Calculated properties

* SnS, sheet: DFT-PBE electron affinity (EA) 3.13 eV
* ThGeO4 (space group I41/a), -1.5% biaxial strain in the (001) plane: DFT-r2SCAN (001) out-of-plane strain 1.575 %